At the DFT-LDA level, Ga incorporated on the Si sublattice (Ga_Si) (next to 1 Ge and 3 Sn) in ordered Sn0.5Ge0.25Si0.25 (P3m1, no. 156) (1/8 substitution) shows a D(E) averaged from about 0.4 eV below to about 0.4 eV above E_F of 0.129 states/eV per atom. At the optB88-vdW level, neutral antisite Ta on the Sc sublattice (Ta_Sc) in Al3Ta2Sc2 (Cmmm, no. 65) (simulation box of 28 atoms) shows a D(E) averaged from about 0.4 eV below to about 0.4 eV above E_F of 0.554 states/eV per atom. At the LAK level, Se incorporated on the N sublattice (Se_N) (next to 6 Ti) in ordered Hf0.4Ti0.6N (Immm, no. 71) (doped with 10% selenium) shows a D(E) averaged from about 0.4 eV below to about 0.4 eV above E_F of 0.373 states/eV per atom. At the DFT (PBEsol) level, Hf4CN3 (Pm-3m, no. 221) shows a D(E) averaged from about 0.4 eV below to about 0.4 eV above E_F of 0.261 states/eV per atom.